DFT results

RhCaNaCl6 (P-31c) by r²SCAN+rVV10 => magnitude of C_Q(Ca) 1.43 MHz, Ca NQR frequency ν_NQR (highest line) 0.307 MHz, main component V_zz of the EFG tensor at Rh -0.131 ×10²¹ V/m², η of the EFG at Rh 0.00, main component V_zz of the EFG tensor at Cl 18.4 ×10²¹ V/m², η of the EFG at Cl 0.35
CoLaSi2 (R-3m) by r²SCAN => magnitude of C_Q(Co) 16.2 MHz, Co NQR frequency ν_NQR (highest line) 3.47 MHz, main component V_zz of the EFG tensor at Si 1.25 ×10²¹ V/m², η of the EFG at Si 0.00
HfCrNaS4 (P2/m) by r²SCAN => magnitude of C_Q(Cr) 4.54 MHz, Cr NQR frequency ν_NQR (highest line) 2.57 MHz, main component V_zz of the EFG tensor at Hf -2.87 ×10²¹ V/m², η of the EFG at Hf 0.46, magnitude of C_Q(Hf) 234 MHz, Hf NQR frequency ν_NQR (highest line) 49.0 MHz
Hg2RbCs2F7 (I4/mmm) by r²SCAN => magnitude of C_Q(Rb) 2.49 MHz, Rb NQR frequency ν_NQR (highest line) 1.25 MHz
C10H10N2NaO4ReS2 (P-1) by r²SCAN+rVV10 => magnitude of C_Q(Re) 2857 MHz, Re NQR frequency ν_NQR (highest line) 855 MHz
Cu6BaTe6S (P2) by r²SCAN => magnitude of C_Q(S) 7.02 MHz, S NQR frequency ν_NQR (highest line) 4.02 MHz
Pd6CrV2 (Fmmm) by r²SCAN => magnitude of C_Q(Cr) 2.67 MHz, Cr NQR frequency ν_NQR (highest line) 1.34 MHz
AlGaAuTi (Pmmm) by r²SCAN => magnitude of C_Q(Ga) 32.6 MHz, Ga NQR frequency ν_NQR (highest line) 16.6 MHz, main component V_zz of the EFG tensor at Al 2.20 ×10²¹ V/m², η of the EFG at Al 0.35, magnitude of C_Q(Al) 7.80 MHz, Al NQR frequency ν_NQR (highest line) 2.29 MHz
InCu2Bi2O4S2 (I4/mmm) by r²SCAN+rVV10 => magnitude of C_Q(Cu) 16.7 MHz, Cu NQR frequency ν_NQR (highest line) 8.34 MHz, main component V_zz of the EFG tensor at In -0.85 ×10²¹ V/m², η of the EFG at In 0.00, magnitude of C_Q(In) 15.9 MHz, In NQR frequency ν_NQR (highest line) 2.66 MHz
AlPt7Sr2P3 (I-4m2) by r²SCAN => magnitude of C_Q(Al) 0.900 MHz, Al NQR frequency ν_NQR (highest line) 0.270 MHz
Mg2ZnSe2S (Cmc21) by r²SCAN => magnitude of C_Q(Zn) 2.93 MHz, Zn NQR frequency ν_NQR (highest line) 0.817 MHz, main component V_zz of the EFG tensor at Se 7.12 ×10²¹ V/m², η of the EFG at Se 0.12, main component V_zz of the EFG tensor at S 3.69 ×10²¹ V/m², η of the EFG at S 0.88
TiTaMo (Cmcm) by r²SCAN => magnitude of C_Q(Ta) 482 MHz, Ta NQR frequency ν_NQR (highest line) 102 MHz, main component V_zz of the EFG tensor at Mo 2.23 ×10²¹ V/m², η of the EFG at Mo 0.16, magnitude of C_Q(Mo) 1.19 MHz, Mo NQR frequency ν_NQR (highest line) 0.354 MHz
BaZnF4 (Pnma) by r²SCAN => magnitude of C_Q(Zn) 12.2 MHz, Zn NQR frequency ν_NQR (highest line) 3.27 MHz
NbTiB4 (P6/mmm) by r²SCAN => magnitude of C_Q(Nb) 31.6 MHz, Nb NQR frequency ν_NQR (highest line) 5.27 MHz, main component V_zz of the EFG tensor at B 0.18 ×10²¹ V/m², η of the EFG at B 0.00, magnitude of C_Q(B) 0.172 MHz, B NQR frequency ν_NQR (highest line) 0.086 MHz
CoZnCaF6 (P-31c) by r²SCAN+U => magnitude of C_Q(Zn) 3.96 MHz, Zn NQR frequency ν_NQR (highest line) 1.19 MHz, main component V_zz of the EFG tensor at Co 9.76 ×10²¹ V/m², η of the EFG at Co 0.00, magnitude of C_Q(Co) 99.1 MHz, Co NQR frequency ν_NQR (highest line) 21.2 MHz
In2Zn2Mg2Ca (R-3m) by r²SCAN => magnitude of C_Q(Mg) 1.33 MHz, Mg NQR frequency ν_NQR (highest line) 0.399 MHz, main component V_zz of the EFG tensor at Zn 7.75 ×10²¹ V/m², η of the EFG at Zn 0.00, magnitude of C_Q(Zn) 22.9 MHz, Zn NQR frequency ν_NQR (highest line) 6.86 MHz
V2K2Rb2O7 (C2/m) by r²SCAN => magnitude of C_Q(V) 4.64 MHz, V NQR frequency ν_NQR (highest line) 0.987 MHz
RuCoLa2Ge2 (P-4m2) by r²SCAN => magnitude of C_Q(Co) 61.2 MHz, Co NQR frequency ν_NQR (highest line) 13.1 MHz, main component V_zz of the EFG tensor at Ru -3.21 ×10²¹ V/m², η of the EFG at Ru 0.01, magnitude of C_Q(Ru) 35.7 MHz, Ru NQR frequency ν_NQR (highest line) 10.7 MHz
CrCsO3F (Cc) by r²SCAN => magnitude of C_Q(Cr) 17.5 MHz, Cr NQR frequency ν_NQR (highest line) 8.76 MHz, main component V_zz of the EFG tensor at F 10.2 ×10²¹ V/m², η of the EFG at F 0.01
CsNaPuCl6 (P-31c) by r²SCAN+U => magnitude of C_Q(Na) 0.405 MHz, Na NQR frequency ν_NQR (highest line) 0.222 MHz, main component V_zz of the EFG tensor at Cl 5.89 ×10²¹ V/m², η of the EFG at Cl 0.32, magnitude of C_Q(Cl) 11.6 MHz, Cl NQR frequency ν_NQR (highest line) 5.92 MHz
K2BiWO8P (Ibca) by r²SCAN => magnitude of C_Q(Bi) 46.3 MHz, Bi NQR frequency ν_NQR (highest line) 7.72 MHz, main component V_zz of the EFG tensor at W 7.16 ×10²¹ V/m², η of the EFG at W 0.81, main component V_zz of the EFG tensor at P 1.66 ×10²¹ V/m², η of the EFG at P 0.05
Cm2Ni2Cu (Immm) by r²SCAN => magnitude of C_Q(Cu) 30.3 MHz, Cu NQR frequency ν_NQR (highest line) 17.3 MHz
CsKSiTeSe2 (P-1) by r²SCAN+rVV10 => magnitude of C_Q(K) 1.62 MHz, K NQR frequency ν_NQR (highest line) 0.811 MHz, main component V_zz of the EFG tensor at Si -3.21 ×10²¹ V/m², η of the EFG at Si 0.81, main component V_zz of the EFG tensor at Te -45.4 ×10²¹ V/m², η of the EFG at Te 0.62
C2H2F3NO (P212121) by r²SCAN+rVV10 => magnitude of C_Q(N) 4.04 MHz, N NQR frequency ν_NQR (highest line) 3.53 MHz